DFT results

HfVO4 (space group P21/c) (+1.6% uniaxial strain along [010]) was studied in DFT-PBEsol, where its largest single-site spin moment (m_max) equals 0.986 μ_B, its strain energy per atom equals 1.265 meV/atom and its uniaxial stress (+ tensile, − compressive) equals 2.436 GPa.

rhombohedral Na2NiSe2O6 (space group R-3m) was studied in PBE+U, where its largest single-site spin moment (m_max) equals 1.790 μ_B.

tetragonal Ba2In2MnO6 (space group I4/mmm) was studied in DFT-PBE, where its largest single-site spin moment (m_max) equals 3.708 μ_B.

Within LDA+U, rhombohedral NiPtF6 (space group R-3) (biaxially strained by +1.5% in the (0001) plane, cell otherwise fixed) is found to have a largest single-site spin moment (m_max) of 1.715 μ_B.

Within DFT-HSE06, tetragonal ZrRuN2 (space group P4/mmm) is found to have a largest single-site spin moment (m_max) of 0.243 μ_B.

Within DFT-r2SCAN, monoclinic Mn2Co3NiO6 (space group C2/m) is found to have a largest single-site spin moment (m_max) of 3.930 μ_B.

trigonal YCuV3O8 (space group P3m1) was studied in DFT-r2SCAN, where its largest single-site spin moment (m_max) equals 1.080 μ_B.

monoclinic RbNa7Fe2O6 (space group C2/m) was studied in DFT-r2SCAN, where its largest single-site spin moment (m_max) equals 3.530 μ_B.